Computed values

| Compound | System | Theory | Result |
|---|---|---|---|
| second transition state in the aqueous cleavage of the Ge-H bond of GeH3-H by NH2O⁻ | 3 further explicit waters, etchant at 1 mol/L, direct path with no adduct; at this point: H transfer | B3LYP-D4/C-PCM | germanium–hydrogen separation along the bond to the leaving group 5.747 Å; unsigned wavenumber of the imaginary mode 1290 cm⁻¹ |
| the transition state in the aqueous oxidation of the Ge-H bond of GeH3-H by H2O2 with F⁻ | 3 further explicit waters, etchant at 1 mol/L, its parts already together, one-step oxidation; at this point: Ge-O forms, H-O forms, Ge-H breaks, O-O breaks and H transfer | B3LYP-D4/C-PCM | germanium–hydrogen separation along the bond to the leaving group 1.594 Å; unsigned wavenumber of the imaginary mode 708 cm⁻¹; forming Ge–O bond distance 2.838 Å; angle between the incoming and leaving groups at the reaction center 21 deg |